{"formula": "α-cristobalite SiO2(101) with 4.9 single silanols per nm²", "case": "surface O atom (bonded to Si, and to Hf of the adsorbate; 0.3 Å below the adsorbate-free surface's top heavy atom) beside the adsorbed product of the step O-HfCl3* + AcOH → O-HfCl2(OAc)* + HCl (earlier: HfCl4 binds at O-H and loses Cl as HCl), coverage 0.61 per nm²", "xc": "r²SCAN+rVV10", "remark": "the product may have lower forms", "d_O-Si [Å]": 1.62, "substrate–adsorbate bond distance d(O–Hf) [Å]": 1.94}
{"formula": "amorphous ternary oxide containing indium and zinc in a mole ratio of 5 to 1", "case": "O atom (bonded to 4 In; 3.54 Å from the defect) at an O vacancy (charge +2; the missing O was bonded to 4 In; nearest metals In at 2.4 Å, In at 2.4 Å, In at 2.6 Å, In at 2.7 Å and In at 3.6 Å)", "xc": "r²SCAN", "remark": "such values missed their lab check; a learned potential made the glass", "oxygen-17 quadrupolar coupling C_Q [MHz]": 2.43, "EFG asymmetry parameter η": 0.04}